DFT results

Task: estimate the r2SCAN result for UMn2Ge2 [I4/mmm].
Answer: absolute local spin moment on U including SOC 2.37 μB and absolute local spin moment on Mn including SOC 3.53 μB